First-principles data

1. electron-attachment-induced cleavage of vapor-phase InH$_2$(NH$_3$) into neutral InH(NH$_3$) and the atomic hydrogen anion: ωB97M-V//ωB97X-D3(BJ) (remark: not checked against measurements) thermochemical onset at 0 K 0.91 eV
2. the reaction Ru(CH2CHCHCH2)* → Ru(CH2CHCHCH)* + H* on Ru(0001): r2SCAN+rVV10//rev-vdW-DF2 (remark: this method puts whole depositions too far uphill) ΔE$_{rxn}$ (species adsorbed separately) -0.30 eV
3. CCHCO adsorbed on Mo(110): rev-vdW-DF2 (remark: this method missed its lab check) formation energy relative to CH$_4$(g), H$_2$O(g) and H$_2$(g) 2.42 eV
4. gaseous MoCl2(PMe3)2⁻, doublet, anion of: dichlorobis(trimethylphosphine)molybdenum: ωB97X-D3(BJ) (remark: a ground state's spin is unsure) q$_{Hirshfeld}$(Mo) 0.13 e, Hirshfeld q$_{min}$(Cl) -0.44 e, maximum Hirshfeld partial charge among the Cl atoms -0.42 e, least positive Hirshfeld charge on one trimethylphosphine ligand -0.17 e, most positive Hirshfeld charge on one trimethylphosphine ligand -0.10 e, Hirshfeld spin on Mo 0.79
5. Si-Si bond-breaking attack of OH⁻(aq) on the Si(SiH$_3$)$_3$-SiH$_3$ cluster model of silicon, explicit solvation by 3 extra waters, 1 molar etchant, direct channel, not via an adduct: LC-ωPBE-D3(BJ)/SMD//B3LYP-D4 (remark: this method missed its lab check; the change with temperature is unreliable) decadic logarithm of the Eyring–Polanyi rate per bond in s⁻¹ at 80 °C with etchant at 1 mol dm⁻³ 0.0
6. the gas-phase ligand exchange Rh(CH2CHCH2)3 + SiH2Cl2 → Rh(CH2CHCH2)2Cl + SiH2ClCH2CHCH2: transition-state theory with Eckart tunneling on ωB97M-V//ωB97X-D3(BJ) (remark: not checked against measurements; part of the path wasn't followed, so the barrier may be higher) log10(k$_∞$/k$_{coll}$) at 100 °C -15.8, log10(k$_∞$/k$_{coll}$) at 200 °C -13.8, log10(k$_∞$/k$_{coll}$) at 300 °C -12.5, log10(k$_∞$/k$_{coll}$) at 400 °C -11.5
7. SeSn$_3$Zr$_5$ (P6$_3$/mcm), at the r2SCAN equilibrium geometry: r2SCAN+SOC + Boltzmann transport with a constant mean free path (remark: not checked against measurements) orbital MR (B ⊥ I, Bλ = 100 T nm, three-axis average) 2.4 %, orbital MR (B ⊥ I, Bλ = 1000 T nm, three-axis average) 61 %, longitudinal orbital magnetoresistance Δρ/ρ at Bℓ = 100 T nm, averaged over three axes 0.81 %, longitudinal orbital magnetoresistance Δρ/ρ at Bℓ = 1000 T nm, averaged over three axes 20 %
8. extra Al atom in porous organosilicate glass (SiCOH) with two methyl groups to three Si, q = 0, mean over supercells: HSE06 on r2SCAN geometries (remark: not checked against measurements; the glass is a bond-switching model; a lower path may be missing) barrier to diffuse 10 Å from its lowest-energy site 2.47 eV
9. iPrNH2 adsorbed on α-cristobalite SiO2(101) with 4.9 single silanols per nm², not dissociated, surface concentration 0.61E14 cm-2: r2SCAN+rVV10 (remark: this method missed its lab check) E$_{slab}$+ads − E$_{slab}$ − E$_{ads}$,free -1.01 eV
10. low-density a-InGaZnO$_4$ model with ρ = 5.53 g·cm⁻³, Ga atom (bonded to 4 O; 3.65 Å from the defect) at an O vacancy (charge +2; the missing O was bonded to 2 In and 2 Ga; nearest metals In at 2.3 Å, Ga at 2.5 Å, In at 2.6 Å, Ga at 3.0 Å and Ga at 3.3 Å): LAK on r2SCAN geometries (remark: such values missed their lab check; a learned potential made the glass) ⁷¹Ga quadrupolar coupling constant C_Q 22.7 MHz
11. O-O dimer formed by self-trapped holes (peroxide, defect charge +2) in an amorphous oxide with cation ratio In:Ga:Zn = 3:1:1, charge +2, as a peroxide ion, with O bonded to In at 2.21 Å, Zn at 2.27 Å, and O bonded to In at 2.23 Å, In at 2.28 Å: DFT-r2SCAN (remark: a learned potential made the glass; the holes would rather be in the valence band) bond length d(O-O) 1.503 Å, ω$_{max}$ of the defect (harmonic, host fixed) 829 1/cm, mean Bader charge on those oxygen atoms -0.72 e
12. interstitially incorporated O$_2$ molecule in amorphous indium-gallium oxide (In:Ga molar ratio of 3:1), charge -1, as a superoxide ion, with O bonded to In at 2.24 Å, In at 2.35 Å, and O bonded to In at 2.31 Å: DFT-r2SCAN (remark: a learned potential made the glass) bond length d(O-O) 1.317 Å, ω$_{max}$ of the defect (harmonic, host fixed) 1195 1/cm, mean Bader charge on those oxygen atoms -0.39 e